First-principles data

When the vacancy–carbon complex (v_N–C_B) in h-BN (at the measured lattice, charge +1, spin 1/2, about C2v symmetry, nucleus: B with 3 N at 1.42 to 1.44 Å, 4.59 Å from the atom with the most spin) is calculated with hybrid DFT (HSE06) (remark: in a test radical the isotropic part was over 25% off the all-electron value), the A(¹¹B) principal value (smallest in magnitude) is 6.62 MHz, the intermediate-magnitude principal value of the ¹¹B hyperfine tensor is 7.10 MHz, the largest-magnitude principal value of the ¹¹B hyperfine tensor is 9.74 MHz and the part of the ¹¹B hyperfine constant a_iso due to core-electron spin polarization is 0.24 MHz.